Calculated properties

With r2SCAN-D4//ωB97X-D3(BJ), we obtain for the gas-phase dissociative electron attachment e⁻ + SiMe2(CF3) → SiMe(CF3)⁻ + CH3 (remark: not checked against measurements) a thermochemical threshold energy at 0 K of 1.25 eV.
Calculations on the gas-phase electron-impact dissociative ionization Ru(C2H4)(CO)3 + e⁻ → C2H4⁺ + Ru(CO)3 + 2e⁻ with B2GP-PLYP-D3(BJ)//ωB97X-D3(BJ) (remark: not checked against measurements) yield a thermochemical threshold energy at 0 K of 11.88 eV.
Calculations on the gas-phase ion-pair formation e⁻ + Si(NMe2)(OEt) → Si(NMe2)⁺ + OEt⁻ + e⁻ with CCSD(T)//ωB97X-D3(BJ) (remark: not checked against measurements) yield a thermochemical threshold energy at 0 K of 9.37 eV.
With ωB97M-V//ωB97X-D3(BJ), we obtain for the gas-phase ion-pair process e⁻ + Al(OH)2 → Al(OH)⁺ + OH⁻ + e⁻ (remark: not checked against measurements) a thermochemical threshold energy at 0 K of 10.52 eV.
Calculations on NH2⁻ formation from BH2(NH2) by gas-phase DEA with loss of neutral BH2 with CCSD(T)//ωB97X-D3(BJ) (remark: not checked against measurements) yield a thermochemical threshold energy at 0 K of 5.29 eV.
Calculations on the gas-phase ion-pair process e⁻ + TaO(NH2)3 → TaO(NH2)2⁺ + NH2⁻ + e⁻ with B2GP-PLYP-D3(BJ)//ωB97X-D3(BJ) (remark: not checked against measurements) yield a thermochemical threshold energy at 0 K of 10.84 eV.
With PBE0-D3(BJ)//ωB97X-D3(BJ), we obtain for the gas-phase dissociative ionization e⁻ + GeF4(NHMe2) → GeF4⁺ + HNMe2 + 2 e⁻ (remark: not checked against measurements) a thermochemical threshold energy at 0 K of 15.48 eV.
Calculations on the gas-phase dissociative electron attachment e⁻ + RhCp(PH3) → Rh(PH3)⁻ + Cp with B2GP-PLYP-D3(BJ)//ωB97X-D3(BJ) (remark: not checked against measurements; a ground state's spin is unsure) yield a thermochemical threshold energy at 0 K of 2.60 eV.
With B2GP-PLYP-D3(BJ)//ωB97X-D3(BJ), we obtain for the gas-phase dissociative electron attachment e⁻ + SiHMe → SiMe⁻ + H (remark: not checked against measurements) a thermochemical threshold energy at 0 K of 2.37 eV.
With r2SCAN-D4//ωB97X-D3(BJ), we obtain for the gas-phase dissociative ionization e⁻ + InMe3(SMe2) → InMe2(SMe2) + CH3⁺ + 2 e⁻ (remark: not checked against measurements) a thermochemical threshold energy at 0 K of 12.66 eV.
With CCSD(T)//ωB97X-D3(BJ), we obtain for the gas-phase dissociative ionization e⁻ + GeMeCl3 → GeCl3⁺ + CH3 + 2 e⁻ (remark: not checked against measurements) a thermochemical threshold energy at 0 K of 11.87 eV.
Calculations on Fe(C4H6)(CO)⁻ formation from gaseous Fe(C4H6)(CO)2 by electron-induced dipolar dissociation with loss of CO⁺ (ligand: butadiene) with PBE0-D3(BJ)//ωB97X-D3(BJ) (remark: not checked against measurements; a ground state's spin is unsure) yield a thermochemical threshold energy at 0 K of 14.30 eV.
With ωB97M-V//ωB97X-D3(BJ), we obtain for the gas-phase dissociative electron attachment e⁻ + GeMe2(NH2)2 → GeMe(NH2)2 + CH3⁻ (remark: not checked against measurements) a thermochemical threshold energy at 0 K of 3.28 eV.
Calculations on the gas-phase ion-pair formation e⁻ + NHCl → NH⁺ + Cl⁻ + e⁻ with ωB97M-V//ωB97X-D3(BJ) (remark: not checked against measurements; a ground state's spin is unsure) yield a thermochemical threshold energy at 0 K of 12.55 eV.
Calculations on the gas-phase dissociative electron attachment e⁻ + SiMe3(nPr) → SiMe3⁻ + nPr with PBE0-D3(BJ)//ωB97X-D3(BJ) (remark: not checked against measurements) yield a thermochemical threshold energy at 0 K of 2.89 eV.
Calculations on the gas-phase dissociative ionization e⁻ + 1-C4H8 → CH3CH2CHCH + H⁺ + 2 e⁻ (parent molecule: 1-butene) with CCSD(T)//ωB97X-D3(BJ) yield a thermochemical threshold energy at 0 K of 18.31 eV.
Calculations on the gas-phase dissociative ionization e⁻ + SnMe3I → SnMe3⁺ + I + 2 e⁻ with B2GP-PLYP-D3(BJ)//ωB97X-D3(BJ) (remark: not checked against measurements) yield a thermochemical threshold energy at 0 K of 9.40 eV.
Calculations on the gas-phase DEA reaction SiF2Cl + e⁻ → SiFCl + F⁻ with r2SCAN-D4//ωB97X-D3(BJ) (remark: not checked against measurements) yield a thermochemical threshold energy at 0 K of 1.57 eV.
With r2SCAN-D4//ωB97X-D3(BJ), we obtain for B(OH)(g) + e⁻ → B(g) + OH⁻(g) (remark: not checked against measurements) a thermochemical threshold energy at 0 K of 5.02 eV.
Calculations on the dissociative attachment process e + SnF3Cl → F + SnF2Cl⁻ in the gas phase with B2GP-PLYP-D3(BJ)//ωB97X-D3(BJ) (remark: not checked against measurements) yield a thermochemical threshold energy at 0 K of 0.36 eV.
Calculations on the dissociation of gas-phase NbF5(OH2) on electron capture into neutral F and a loose fragment complex of overall formula NbF4(OH2)⁻ with ωB97M-V//ωB97X-D3(BJ) (remark: not checked against measurements) yield a thermochemical threshold energy at 0 K of 3.94 eV.
Calculations on the gas-phase dissociative electron attachment e⁻ + Si(SiH3)Cl → Si(SiH3) + Cl⁻ with r2SCAN-D4//ωB97X-D3(BJ) (remark: not checked against measurements) yield a thermochemical threshold energy at 0 K of 0.72 eV.
With r2SCAN-D4//ωB97X-D3(BJ), we obtain for the gas-phase dissociative ionization e⁻ + SnO(OH)2 → Sn(OH)2⁺ + O + 2 e⁻ (remark: not checked against measurements) a thermochemical threshold energy at 0 K of 11.80 eV.
With B2GP-PLYP-D3(BJ)//ωB97X-D3(BJ), we obtain for the gas-phase ion-pair formation e⁻ + TiH2Cl → TiHCl⁺ + H⁻ + e⁻ (remark: not checked against measurements) a thermochemical threshold energy at 0 K of 9.75 eV.